Simulation summary

When Vac_Co^{0} (next to 11 Co and 1 Ta) in TaCo8 (#139) (supercell of 27 atoms) is calculated with DFT (r2SCAN), the mean outward relaxation of the nearest neighbours around the defect is -0.021 Å and the largest host-atom relaxation distance is 0.195 Å. We ran DFT-PBEsol on a (110) slab of Ta3W2Mo (#123) (6.8 Å thick film) and found that its specific surface energy is 3.18 J/m2. When a (10-10) slab of Sr6RhSb2 (#189) (15.0 Å thick film) is calculated with DFT (r2SCAN), the average nearest-neighbor distance is 3.246 Å, the z_max − z_min of the slab's atomic positions is 13.95 Å and the shortest interatomic distance d_min is 3.113 Å. We ran r2SCAN+D3(BJ) on Pd_Ag in chalcopyrite AgAlSe2 (#122) (1/10 substitution) (remark: doubtful: it includes the strain energy of another functional's geometry) and found that its energy of substitution is 0.79 eV. When a (010) slab of PdSnS (#29) (12.2 Å thick film) is calculated with SCAN+rVV10 (remark: doubtful: this method may have relaxed the cell to another structure than the given one), the computed Eg (direct) is 0.565 eV. We ran DFT (r2SCAN) on Sc5Sn2Sb (#140) and found that its density of electronic states g(E) within roughly 0.4 eV on either side of the Fermi level is 1.060 states/eV per atom. We ran DFT (r2SCAN) on a (100) slab of CuIn2AsSe2 (#119) (4.2 Å thick film) and found that its ionization energy is 4.89 eV. When a (11-20) slab of Mg2NiO3 (#164) (8.9 Å thick film) is calculated with MS-PBEl, the conduction band minimum below the vacuum level is 3.32 eV. When As_i^{0} in In3PAs2 (#164) (24-atom supercell, elemental reference states) is calculated with hybrid DFT (HSE06) (remark: doubtful: it includes the strain energy of another functional's geometry), the E_f is 1.50 eV. When FeCo7 (#187) is calculated with PET-OMat-S (machine-learned potential), the lowest zone-center optical phonon frequency (negative if imaginary) is 54.40 cm^-1. We ran DFT (r2SCAN) on the (110) surface of Sr2Nb2O7 (C2/m) (5.6 Å film) and found that its ionization energy is 6.72 eV. We ran r2SCAN+SOC on In_Mg (next to 8 Mg and 4 Sc) in Mg5Sc4 (#139) (10% In substitution) and found that its density of electronic states g(E) within roughly 0.4 eV on either side of the Fermi level is 0.887 states/eV per atom. When V8Ga2PbSi (I4/mmm) is calculated with BLYP (remark: doubtful: it includes the strain energy of another functional's geometry), the E_form is 0.04 eV/atom. We ran DFT (r2SCAN) on Mg2In5Bi (#55) (remark: without LO-TO splitting) and found that its highest Γ-point phonon frequency is 166 cm^-1. When Co_Pt (site 3 of 4) in WPt9In2 (#123) (1/18 substitution) is calculated with r2SCAN+rVV10, the density of electronic states g(E) within roughly 0.4 eV on either side of the Fermi level is 0.484 states/eV per atom, the spin polarization P close to the Fermi level is -13.57 % and the maximum atom-resolved spin moment is 1.978 Bohr magnetons. When a (100) slab of RaBe2P2 (#139) (5.6 Å thick film) is calculated with DFT (r2SCAN), the specific surface energy is 0.93 J/m2. We ran DFT (r2SCAN) on N_O (site 2 of 7) in Li2Ti6O13 (#12) (7.69% N substitution) and found that its a-axis lattice constant is 15.30 Å, its b-axis length is 3.796 Å, its cell length c is 9.221 Å, its average distance from the dopant site to its 4 nearest neighbors is 2.084 Å and its ΔV_atom/V_atom is 1.235 %. We ran DFT-PBEsol on vanadium replacing Sn in a sheet of HfSnPtSe6 (1/4 substitution) and found that its total spin magnetic moment of the cell is 1 Bohr magnetons and its maximum atom-resolved spin moment is 1.101 Bohr magnetons. When a (110) slab of NbPd (#123) (5.9 Å thick film) is calculated with DFT (LDA), the density of electronic states g(E) within roughly 0.2 eV on either side of the Fermi level is 0.921 states/eV per atom. We ran r2SCAN+rVV10 on Nb2Ni7 (#12) and found that its computed band gap is 0.00 eV. We ran optB88-vdW on a (100) slab of YMnPdSi2 (#119) (6.0 Å thick film) and found that its E_vac − EF is 4.06 eV. When Rb2MgFeH6 (#164) is calculated with PET-OMat-S (machine-learned potential), the second-order elastic constant C44 is 5.76 GPa, the polycrystalline Poisson's ratio ν (Hill average) is 0.257, the longitudinal wave speed cL in a polycrystal is 3.713 km/s, the polycrystalline transverse sound velocity is 2.125 km/s and the Debye temperature derived from elastic moduli is 281.5 K. We ran PBEsol+DMFT on Pb substituting for Si in VSi2 (I4/mmm) (1 in 18) and found that its largest screened d-shell local moment in the paramagnetic phase is 0.160 Bohr magnetons and its max. d-shell μ_inst is 1.850 Bohr magnetons. When PdAg5 (#65) is calculated with vdW-DF2, the density of electronic states g(E) within roughly 0.2 eV on either side of the Fermi level is 0.258 states/eV per atom. We ran DFT (r2SCAN) on a neutral Co-on-Ni antisite in NiCo2O4 (Imma) (28-atom cell) and found that its mean outward relaxation of the nearest neighbours around the defect is -0.051 Å and its largest host-atom relaxation distance is 0.123 Å. When a (110) slab of cubic NaO3Cl (9.3 Å thick film) is calculated with DFT (r2SCAN), the specific surface energy is 0.32 J/m2. When Vac_Sr^{0} in Sr3PdSn3Bi2 (#157) (supercell of 27 atoms) is calculated with hybrid DFT (HSE06), the density of electronic states g(E) within roughly 0.4 eV on either side of the Fermi level is 0.372 states/eV per atom. We ran DFT (r2SCAN) on a (100) thin film of FePt8 (thickness ≈ 8 Å, indexed as {110} in the underlying cubic cell, Ag substituted for the outermost Pt) and found that its density of electronic states g(E) within roughly 0.2 eV on either side of the Fermi level is 0.544 states/eV per atom, its spin polarization P close to the Fermi level is -17.03 % and its maximum atom-resolved spin moment is 3.459 Bohr magnetons. We ran DFT (r2SCAN) on a neutral C interstitial in HfRh2Zn (P4/mmm) (32-atom cell, from the pure elements) and found that its E_f is 3.13 eV. We ran DFT-PBEsol on Nb2Au (#129) and found that its density of electronic states g(E) within roughly 0.2 eV on either side of the Fermi level is 0.835 states/eV per atom. We ran hybrid DFT (HSE06) on Ti8PbSi3N4 (#166) and found that its volume per atom is 13.0 A^3/atom. When Sc3FeIn3Ge2 (#189) is calculated with PET-OMat-S (machine-learned potential), the Hill shear modulus is 41.57 GPa, the Hill-averaged Young's modulus is 106.2 GPa, the second-order elastic constant C11 is 131.8 GPa, the second-order elastic constant C12 is 49.20 GPa, the second-order elastic constant C13 is 62.64 GPa and the second-order elastic constant C33 is 102.5 GPa.